DFT results

HfTa₂Si₆ [C222, No. 21]
functional: PBEsol
volume: 15 Å³/atom

ordered Ga₀.₅Al₀.₅N [P3m1, No. 156]
functional: PET-OMAD-S (machine-learned potential)
volume: 11 Å³/atom